amorphous InGaZn₄O₇ with an amorphous Al₂O₃ overlayer, Zn atom (bonded to 3 O at 1.97 to 2.07 Å and 1 N at 2.00 Å; bonded to the added N; 3.1 Å into the amorphous InGaZn4O7 from the interface) at an O vacancy with added N (charge +4; spin moment 1 μB; 1.7 Å into the amorphous InGaZn4O7 from the interface) in a stack
functional: r2SCAN ΔSCF on HSE06 geometries
remark: atoms' shifts narrowly missed their lab check; one small model of the interface; the mean of any spin-split line; includes a wider rearrangement of the stack; atoms move off their sites
EB − ⟨EB⟩ for Zn 2p (average taken inside the amorphous InGaZn₄O₇ without the defect): 1.23 eV

a-In–Ga–Zn–O with cation ratio In:Ga:Zn = 1:2:1, metal atom (of those within 4 Å) whose 1s level changes most at an O vacancy (charge +2)
functional: r2SCAN ΔSCF
remark: not checked against measurements; a learned potential made the glass; without the cell's charged background, about 0.2 eV higher per unit of positive charge; some sites include a lasting rearrangement of the glass
average Zn 2p chemical shift at 12 zinc sites from the mean zinc binding energy in the defect-free film: 0.69 eV
lowest Zn 2p chemical shift from the mean zinc binding energy in the defect-free film (12 sites where the atom is zinc): -0.25 eV
highest zinc 2p binding-energy shift among the 12 sites occupied by zinc, with that element's mean in the defect-free film taken as zero: 1.10 eV
avg. ΔBE(Zn 2p) (6 sites bonded to 3 O, vs. mean Zn BE of the defect-free film): 0.83 eV
avg. ΔBE(Zn 2p) (6 sites bonded to 4 O, vs. mean Zn BE of the defect-free film): 0.55 eV

gallium zinc oxide (amorphous, 1 Ga per 2 Zn), Zn atom (with a share of the trapped electrons; neighbours O at 1.91, 2.05 and 2.31 Å; nearest metal Zn at 2.34 Å; 4.9 Å from the defect) at interstitial H (charge -1; as a hydroxyl; nearest metals Zn at 2.4 Å, Zn at 2.4 Å, Zn at 2.4 Å, Zn at 2.7 Å and Ga at 2.9 Å)
functional: HSE06 ΔSCF on r2SCAN geometries
remark: not checked against measurements; a learned potential made the glass; it may ionize in a larger cell; metals trap two of the electrons, and in HSE06 such forms are almost never as stable as charge +1; includes a lasting rearrangement of the glass; without the cell's charged background, about 0.2 eV higher per unit of positive charge
XPS chemical shift ΔEb of the Zn 2p level relative to its mean in the defect-free film: -0.55 eV

amorphous InGaZnO4 (cooled at 3 K/ps), Zn atom (neighbours O at 2.02, 2.06, 2.07 and 2.12 Å; H at 1.72 Å; nearest metal Zn at 2.82 Å; 1.72 Å from the defect) at an O vacancy with one H 4.4 Å away (charge +1; as H on metal; the missing O was bonded to 2 Ga and 1 Zn; the metals nearest to the vacant site are Ga at 1.8 Å, Ga at 2.0 Å, Zn at 2.7 Å, Zn at 2.9 Å and Zn at 3.2 Å)
functional: r2SCAN ΔSCF
remark: not checked against measurements; a learned potential made the glass; without the cell's charged background, about 0.2 eV higher per unit of positive charge
XPS chemical shift ΔEb of the Zn 2p level relative to its mean in the defect-free film: -0.08 eV